DFT results

amorphous InGaZnO4, H atom (of a hydroxyl; nearest O at 0.981 and 1.92 Å; its O has In at 2.19 Å (which has 6 O), In at 2.27 Å (5 O)) at interstitial H (charge -1; as a hydroxyl; nearest metals Ga at 2.4 Å, In at 2.5 Å, In at 2.7 Å, In at 2.9 Å and In at 3.1 Å) by LAK on r2SCAN geometries (remark: such values missed their lab check, which had only other elements; a learned potential made the glass; metals trap two of the electrons, and in HSE06 such forms are almost never as stable as charge +1; includes a lasting rearrangement of the glass) → C_Q (e²qQ/h) of ²H 0.245 MHz, quadrupole asymmetry parameter η 0.05
SiO2/Si3N4 interface, Si atom (bonded to 3 O at 1.61 to 1.63 Å and 1 Si at 2.63 Å; 1.5 Å from the defect's centre; 3.4 Å into the amorphous SiO2 from the interface) at an O vacancy (charge 0; 2.7 Å into the amorphous SiO2 from the interface) in a stack by DFT-HSE06 (remark: one small model of the interface) → IAO atomic charge of silicon in the electronic ground state 1.40 e
palladium–mercury neutral-atom pair in isolation, lowest electronic state located, positive if the negative end points away from Hg by scalar-relativistic r2SCAN → dipole moment at a separation of 0.4 Å 0.41 D, dipole moment at a separation of 0.45 Å -2.07 D, dipole moment at a separation of 0.5 Å -5.56 D, dipole moment at a separation of 0.6 Å 1.96 D, dipole moment at a separation of 0.7 Å 1.26 D, dipole moment at a separation of 0.8 Å 1.27 D
single oxygen vacancy co-decorated with H and F near the amorphous Al2O3/amorphous InGaZnO4 heterointerface, 6.4 Å into the a-InGaZnO4 from interface 1 by DFT-HSE06 (remark: one site in one model; the defect moves or rebonds away from this site; a lower structure may be missing; not checked against measurements) → passivation reaction energy (negative if exothermic) exchanging atoms with H2 molecules and F2 molecules, Fermi level at mid-gap of amorphous InGaZnO4 -3.71 eV, passivation reaction energy (negative if exothermic) from HF (Fermi level at mid-gap of amorphous InGaZnO4) -0.80 eV
O(ads) on CoSi(100) with mixed Co–Si termination and 13.7 Si(ads) per nm² already present, lateral cell area: 1.17 nm² by rev-vdW-DF2 → smallest bond length between O of the adsorbate and Si of the surface 1.68 Å
GeBr2I2⁻(g) → GeBr2I(g) + I⁻(g) by ωB97M-V//ωB97X-D3(BJ) (remark: not checked against measurements) → reaction energy for dissociation at 0 K 1.87 eV
Co impurity at the hcp Ru (11-21)[1-100] symmetric tilt GB, on Ru sites, solute coverage 4.77 atoms/nm² by DFT (LDA) (remark: the functionals differ on the solute's moment) → Co solute magnetic moment 0.00 μB
OH-terminated amorphous Al2O3 (7.2 OH nm⁻²), inhibitor layer of pivalic acid (bound by tBuCOOH + OH* → C5H9O2* + H2O), slab cell with a surface area of 1.11 nm² by ωB97M-V//r2SCAN+rVV10 (remark: r2SCAN+rVV10 missed its lab check on layers' densities and losses; one patch of a glass that a learned potential made; the slab has a lower form) → incremental reaction energy per molecule from 0 to 0.9 molecules per nm² -1.12 eV, incremental reaction energy per molecule from 0.9 to 1.8 molecules per nm² -0.68 eV, incremental reaction energy per molecule from 1.8 to 2.7 molecules per nm² -0.51 eV, incremental reaction energy per molecule from 2.7 to 3.6 molecules per nm² -0.36 eV, incremental reaction energy per molecule from 3.6 to 4.5 molecules per nm² 1.84 eV
GaN (gallium mononitride), Ge at the N position (GeN), total magnetization (μB): 1 for q = +4, 2 for q = +3, metastable minimum for q = +4 by HISS (remark: it has rearranged away from the named sites; one charge is never the lowest (negative U); the same atoms are lower as another defect; the spin is unsure; a lower electronic state was found; one vibration describes it poorly; from an extrapolated curve; such barriers missed their lab check, and real ones can be far lower) → ΔE_b for electron capture, q = +4 (classical, from potential energy curves along the configuration coordinate) 0.78 eV
Ge (germanium) (space group Fd-3m, no. 227), ordered Sn-for-Ge substitution (1 per 2 Ge sites), neutral GeSn supercell, space group F-43m, uniaxial tension along [111], all other stress components relaxed by HSE06 on r2SCAN geometries (remark: on a coarse k-mesh that may miss the band edges) → HOMO–LUMO gap at the maximum r2SCAN stress (zero if the dopant introduces carriers) 0.00 eV
sulfur–cobalt neutral-atom pair in isolation, lowest-lying state found, unrestricted orbitals by scalar-relativistic r2SCAN → excess of α over β electrons at an interatomic distance of 0.6 Å 1, excess of α over β electrons at an interatomic distance of 0.7 Å 1, excess of α over β electrons at an interatomic distance of 0.8 Å 1, excess of α over β electrons at an interatomic distance of 0.9 Å 1, excess of α over β electrons at an interatomic distance of 1 Å 3, excess of α over β electrons at an interatomic distance of 1.1 Å 3
the gas-phase dissociative ionization e⁻ + IrBr(CO) → Ir(CO) + Br⁺ + 2 e⁻ by PBE0-D3(BJ)//ωB97X-D3(BJ) (remark: not checked against measurements) → thermochemical threshold at 0 K 14.73 eV
gas-phase dissociation InMe2(O2CH)⁻ (rearranged) → InMe2 + O2CH⁻ by ωB97M-V//ωB97X-D3(BJ) (remark: not checked against measurements) → reaction energy for dissociation at 0 K 1.59 eV
gas-phase dissociation TiCp2Cl → TiCp2 + Cl by PBE0-D3(BJ)//ωB97X-D3(BJ) (remark: not checked against measurements) → bond strength (BDE, 0 K) 4.28 eV
monoclinic zirconium(IV) oxide (space group P2_1/c, no. 14), interstitial Zr (Zr_i), charge +2, atom: O with 4 Zr at 2.12 to 2.23 Å, 2.1 Å from the defect by DFT-r2SCAN → O Bader charge q (ground state) -1.34 e, shift in the QTAIM atomic charge of O from its value in the defect-free crystal -0.04 e
CH3C(O)NC* fragmentation step giving CH3CO* + CN* on an Cu(111) slab by RPBE//rev-vdW-DF2 → activation energy (E_a) relative to the adsorbed reactant state 1.43 eV